Computed values

Task: estimate the GGA-PBEsol result for S substituting for Br in PbFBr (space group P4/nmm) (1 in 8).
Answer: net spin moment of the cell 0.994 μB and largest spin moment on one atom 0.437 μB

Q: What does r²SCAN give for Nb substituting for V in V2CoNiSi2 (space group P-4m2) (1 in 8)?
A: The net spin moment of the cell is 3.942 μB and the largest spin moment on one atom is 0.669 μB.

Task: estimate the r²SCAN result for Bi substituting for Te in Rb2NiTe2 (space group C2/m) (1 in 14).
Answer: net spin moment of the cell 1 μB and largest spin moment on one atom 0.368 μB

Q: What does r²SCAN give for Bi substituting for Ge in alpha-cristobalite GeO2 (space group P41212) (1 in 8)?
A: The net spin moment of the cell is 1 μB and the largest spin moment on one atom is 0.270 μB.